Computed values

When In2TlGaTe4 (I222) (-3.6% biaxial strain in the (100) plane, other dimensions held) is calculated with PBEsol, the total energy per atom referenced to zero strain is 17.86 meV per atom and the ⟨σ∥⟩ (tension positive) is -2.629 GPa.